Computed values

Ga4NP3 (P-4m2), +6.75% shear strain between [100] and [001] by r2SCAN → hole conductivity effective mass (directional harmonic mean) 0.235 m0, strain-induced change in total energy 20.03 meV atom⁻¹, shearing stress (τ) 5.358 GPa
monoclinic HfO2 (No. 14) by LDA (remark: doubtful: it includes the strain energy of another functional's geometry) → total energy relative to the CaF₂-type structure -59.81 meV atom⁻¹
NaLiNb2O6 (R3) by LDA → electron effective mass m* 1.41 m0
AgAu3C8 (No. 38) by rev-vdW-DF2 → D(E) averaged from about 0.4 eV below to about 0.4 eV above EF 0.404 states/eV per atom
Ca2O6SnZr (No. 38) by MACE-MPA-0 (machine-learned potential) (remark: without LO-TO splitting) → highest Γ-point phonon frequency 725 cm-1
Bi5SbTe9, 2D sheet by PBEsol+D3(BJ) → calculated bandgap 0.9 eV
wurtzite GaN (P63mc) by HSE06@PBE → calculated bandgap 3.2 eV [experimental value: band gap 3.5 eV (wurtzite, 300 K)]
ScAlO3 (R3m) by MACE-MPA-0 (machine-learned potential) (remark: without LO-TO splitting) → highest Γ-point phonon frequency 754 cm-1
CN2NbTi2 (No. 38), -1% biaxial strain in the (100) plane by PBE → D(E) averaged from about 0.4 eV below to about 0.4 eV above EF 0.375 states/eV per atom
CuO3Ta (No. 167) by PBEsol (remark: doubtful) → hole conductivity effective mass (directional harmonic mean) 2.616 m0
Ge2S5SbSc, 2D sheet, +0.5% biaxial strain in its plane by HSE06 (remark: doubtful) → electron affinity χ 5.5 eV
FeGa4La2Ni (No. 38), +1.2% biaxial strain in the (001) plane by PBE → cell parameter a 4.330 Å, b-axis lattice constant 4.332 Å, lattice constant c 17.62 Å, ρ 6.746 g/cc, mean nearest-neighbour distance 2.665 Å, distance from gallium to the closest atom in its first coordination shell 2.423 Å
InAlCdO4 (R3m) by HSE06 → calculated bandgap 2.4 eV
As2Cd3Cs2Se (No. 191) by PBE → atomic volume 62 A^3/atom
ordered SnPbSe0.5Te1.5 (No. 6) by rev-vdW-DF2 → ρ 7.189 g/cc, mean nearest-neighbour distance 2.958 Å, cell parameter a 4.636 Å, b-axis lattice constant 4.504 Å, lattice constant c 12.32 Å, lattice angle β of the conventional cell 90.36 °
CoFe2Ni2 (No. 139), on the lattice of CoNi2Al2 by revPBE → D(E) averaged from about 0.2 eV below to about 0.2 eV above EF 0.895 states/eV per atom, spin polarization near the Fermi level -64.22 %, largest local magnetic moment (spin contribution) 2.881 Bohr magnetons